## NaAlGe3O8 (No. 1)
r²SCAN results
net spin moment: 0.0 μB/atom